First-principles data

We ran HSE06 hybrid DFT on the Mo_Ga defect in GaP (gallium(III) phosphide) (total spin moment of 1 μB in the 0 charge state and 0 μB in the -1 charge state) and found that its transition level above valence band (0/-1) is 1.45 eV and its transition level below conduction band (0/-1) is 0.80 eV.
When the reaction CH3* + H* → CH4(g) (recombinative desorption) at two top atoms that face each other across a trough (In-CH3 and N-H) on otherwise clean InN(10-10) surface (surface cell area 1.61 nm²) is calculated with rev-vdW-DF2//r2SCAN+rVV10 (remark: r2SCAN+rVV10 missed its lab check on barriers), the activation barrier is 1.58 eV and the reverse barrier (from the adsorbed products) is 0.69 eV.
We ran PBEsol on HSE06 geometries on Li on Zn's site next to Li on Zn's site in wurtzite ZnO (space group P63mc) (charge -1, spin 1/2, about C1 symmetry, nucleus: Li with 4 O at 1.92 to 2.04 Å, part of the defect, 2.04 Å from the atom with the most spin) and found that its isotropic ⁷Li hyperfine coupling a is -1.89 MHz, its axial ⁷Li hyperfine coupling b (A∥ = a + 2b) is 1.32 MHz, its quadrupole coupling eQVzz/h of ⁷Li is -0.09 MHz and its net spin on the atom (in its Voronoi cell) is -0.001 electrons.
When the reaction Ta(NH3)(Cp)* → Ta(NH2)(Cp)* + H* on N-terminated ε-TaN(10-11) is calculated with r2SCAN+rVV10//rev-vdW-DF2 (remark: this method puts whole depositions too far uphill), the reaction energy (each species adsorbed separately) is -1.42 eV.
We ran r2SCAN meta-GGA on an O atom (bonded to 1 In, 1 Ga and 1 Zn; 3.68 Å from the defect) at interstitial H (charge -1; as a hydroxyl; nearest metals Ga at 2.6 Å, Ga at 2.6 Å, Ga at 2.8 Å, Ga at 3.4 Å and Zn at 3.4 Å) in amorphous 2:3:1 indium-gallium-zinc oxide (remark: not checked against measurements; a learned potential made the glass; it may ionize in a larger cell; metals trap two of the electrons, and in HSE06 such forms are almost never as stable as charge +1; without the cell's charged background, about 0.2 eV higher per unit of positive charge; with the core hole its sign may differ) and found that its initial-state O 1s binding-energy shift (relative to its element's mean in the defect-free film) is -0.51 eV and its initial-state O 1s binding-energy shift (relative to the same atom without the defect) is 0.04 eV.
We ran r2SCAN meta-GGA on the O_N-V_N complex in β-silicon nitride (N sites with 3 Si ligands, mean bond length 1.73 Å, and 3 Si ligands, mean bond length 1.74 Å, net spin moment 1 μB when the charge is -1 and 0 μB when it is -2) (remark: such energies were too low in their lab check) and found that its vertical emission energy if radiative (electron capture at charge -1) is 0.54 eV, its vertical photoionization energy (electron release from charge -2) is 2.36 eV, its vertical emission energy if radiative (hole capture at charge -2) is 2.63 eV and its vertical photoionization energy (hole release from charge -1) is 4.45 eV.
When the V_B defect in hexagonal boron nitride (at the measured lattice, charge 0, spin 1/2, about C2v symmetry, nucleus: N with 2 B at 1.40 to 1.41 Å, with the most spin, mean of 2 alike) is calculated with r2SCAN on HSE06 geometries (remark: may be spin-contaminated), the quadrupole coupling eQVzz/h of ¹⁴N is 4.69 MHz and the net spin on the atom (in its Voronoi cell) is 0.790 electrons.
We ran HISS on an O vacancy with 2 F atoms added near the interface between amorphous SiO2 and monolayer MoS2 (distance from interface 1 into the amorphous SiO2: 1.8 Å) (remark: one site in one model; not checked against measurements) and found that its binding energy (positive if bound) relative to 2 free F atoms (charge 0 before and after) is 11.86 eV, its binding energy (positive if bound) relative to 2 free F atoms (Fermi level at mid-gap of monolayer MoS2) is 11.86 eV and its binding energy (positive if bound) relative to 2 free F atoms (Fermi level at the CBM of monolayer MoS2) is 11.86 eV.
When an O atom (bonded to 4 In at 2.09 to 2.27 Å) in amorphous 4:1:1 indium-gallium-zinc oxide (defect-free, melt-quenched sample 7) is calculated with r2SCAN meta-GGA (remark: such values missed their lab check; a learned potential made the glass), the quadrupole coupling C_Q of ¹⁷O is -1.55 MHz and the field-gradient asymmetry η is 0.69.
We ran RPBE on rescaled r2SCAN geometries on a free-standing (110) slab, 2.27 nm thick, of RuSi (ruthenium monosilicide) (space group Pm-3m, cubic) (11-layer slab at 300 K, current in the [001] direction) (remark: not checked against measurements) and found that its ballistic conductance per width is 18.3 G₀/nm, its ballistic conductance per cross-sectional area is 0.617 ×10¹⁵ S/m², its ratio to the bulk's ballistic conductance per area is 1.39 and its ratio to the bulk's conductivity (at the same constant relaxation time) is 1.08.
We ran scalar-relativistic PBE0 on a free pair of neutral hafnium and mercury atoms (state: lowest found, energy reference: free atoms) (remark: not checked against measurements; lacks spin-orbit coupling, which matters here) and found that its interaction energy (1.8 Å apart) is 11.56 eV, its interaction energy (2 Å apart) is 5.084 eV, its interaction energy (2.2 Å apart) is 2.014 eV, its interaction energy (2.4 Å apart) is 0.602 eV, its interaction energy (2.6 Å apart) is 0.001 eV and its interaction energy (2.8 Å apart) is -0.213 eV.
We ran binary-encounter-Bethe (BEB) theory on G0W0 levels//ωB97X-D3(BJ) on gaseous MgCpBr (name: bromo(cyclopentadienyl)magnesium) (remark: not checked against measurements) and found that its electron-impact ionization rate coefficient (Maxwellian electrons, kT = 2 eV) is 7.5e-16 m³/s, its electron-impact ionization rate coefficient (Maxwellian electrons, kT = 3 eV) is 5.4e-15 m³/s, its electron-impact ionization rate coefficient (Maxwellian electrons, kT = 5 eV) is 3.2e-14 m³/s and its electron-impact ionization rate coefficient (Maxwellian electrons, kT = 10 eV) is 1.5e-13 m³/s.